At the DFT (PBEsol) level, CaPbMo2O8 (space group I-4, No. 82) shows a cell parameter a of 5.325 Å and a lattice parameter c of 11.66 Å.